Simulation summary

1. amorphous InGaZnO4 of low density (5.24 g/cm³), O atom (bonded to 2 In and 1 Zn; to 3 In and 1 Zn without the defect; 2.68 Å from the defect) at interstitial H (charge -1; as H on metal; nearest metals In at 1.8 Å, In at 1.9 Å, Zn at 2.8 Å, Zn at 3.0 Å and Zn at 3.3 Å): LAK on r2SCAN geometries (remark: such values missed their lab check; a learned potential made the glass; usually not the lowest form at this charge; includes a lasting rearrangement of the glass) quadrupole coupling C_Q of ¹⁷O 2.50 MHz